Computed values

compound & space group & system & functional & energy relative to the unstrained cell [meV/atom] & mean in-plane stress, positive in tension [GPa] \\
\hline
MgZrF$_6$ & P4/mmm & +1.6% biaxial strain in the (001) plane & DFT-PBEsol & 5.412 & 3.675 \\